At the r2SCAN level, calcium rhodium iridium oxide (Ca₂RhIrO₆) in P2₁/c shows a magnetic moment of 0.20 μB per atom.
According to r2SCAN+rVV10, the Sc-Pd-Au compound ScPd₂Au in Pmmn has a magnetic moment of 0.00 μB per atom.